DFT results

At the r²SCAN+rVV10 level, the reaction La-O + CH3OH → La-OCH3 + H-O of one molecule with one La-O bond in non-crystalline LaAlO3 (at one 2.37 Å bond picked for a low product, with the attacked La bonded to 6 O, and the leaving O to 4 La at angles of 96°, 115° and 138° to the bond, in the product) (remark: a learned potential made the glass; other bonds change too; the molecule splits at another bond first; the attacked bond doesn't fully break) shows a La(attacked)–O(leaving) distance of 2.59 Å, an internuclear distance r between the attacked lanthanum and the oxygen of the attacking molecule of 2.98 Å, a distance between the attacking molecule's oxygen and the transferring hydrogen of 4.22 Å and a separation between the departing oxygen and the hydrogen being transferred of 0.98 Å.